Simulation summary

Task: estimate the r²SCAN+D4 result for RbO₃Br [R3m].
Answer: mean atomic volume 17.6 Å^3/atom